Compound, Case, Functional, Remark, "Closest O···Mo contact, O of the molecule to Mo of the surface [angstrom]", Closest Mo···Mo contact between the adsorbed molecule and the surface [angstrom], Height of the precursor Mo atom above the topmost heavy atom of the undisturbed layer [angstrom], Q_Bader(adsorbate) [e]
bare Mo(110) slab, "MoOF4 adsorbed on a full inhibitor layer of bis(dimethylamino)dimethylsilane (bound by SiMe2(NMe2)2 → SiC6H17N2* + ½ H2; 2.0 per nm²), A = 1.54 nm² per cell", r²SCAN+rVV10, "the inhibitors move aside, over an unknown barrier", 2.05, 2.63, -3.2, -2.42